| compound | space group | case | functional | remark | result |
|---|---|---|---|---|---|
| Ga₄NP₃ | P3m1, no. 156 | neutral P-on-N antisite defect, 32-atom cell | HSE | doubtful: the k-mesh, or the interpolation on it, may be too coarse | computed widest gap near the Fermi level 0.263 eV; computed gap between filled and empty levels 0.263 eV |
| intermetallic CaRhZn (1 1 0) surface | Pnma, no. 62 | 11.1 Å film | vdW-DF3-opt1 | - | work function 3.5 eV |
| intermetallic NiCu₃ | C2/m, no. 12 | - | HSE | - | density of states within about 0.4 eV of the Fermi level 0.236 states/eV per atom |
| intermetallic SrHg₂In₂ | I4/mmm, no. 139 | - | GGA-PBEsol | - | density of states within about 0.4 eV of the Fermi level 0.392 states/eV per atom |